r²SCAN+rVV10 predicts that SrYCuTe3 (Cmcm) has a G-modulus of 12 GPa and an E of 34 GPa.
GGA-PBE gives V2CrBC2 (Cmcm, no. 63) a G-modulus of 210 GPa and an E of 511 GPa.
r2SCAN meta-GGA gives Lu2Ni2In (P4/mbm) a G-modulus of 43 GPa and an E of 111 GPa.
r2SCAN meta-GGA gives Zr6RhPd2 (I4/mcm, no. 140) a G-modulus of 12 GPa and an E of 35 GPa.
r2SCAN meta-GGA predicts that Ni2ZnB (Cmcm, no. 63) (non-spin-polarized) has a G-modulus of 57.6 GPa and an E of 155 GPa.
r2SCAN meta-GGA predicts that ScCuGe (P-62m, no. 189) has a G-modulus of 75.3 GPa and an E of 185 GPa.
r²SCAN+U predicts that AlVF6 (R-3, no. 148) has a G-modulus of 49.9 GPa and an E of 103 GPa.
r2SCAN meta-GGA gives W2IrB6 (R-3m, no. 166) a G-modulus of 219.4 GPa and an E of 535 GPa.